Calculated properties

Q: What does DFT-PBEsol give for YVB4 [Pbam, no. 55]?
A: The plasma frequency along the a axis is 1.4 eV, the ωp (E ∥ b) is 1.6 eV and the plasma energy along the c axis is 2.2 eV.

Q: What does DFT-r2SCAN give for Ga8BiAs7 [F-43m, no. 216] (T = 300 K)?
A: The lattice thermal conductivity is 18 W/(m K), the lattice thermal conductivity without isotope scattering is 19 W/(m K), the lattice thermal conductivity κL for 100 nm grains is 8.2 W/(m K), the phononic thermal diffusivity is 11 mm²/s, the CV is 1.63 MJ/(m³ K) and the anharmonic linewidth/frequency (heat-capacity-weighted, %) is 0.53.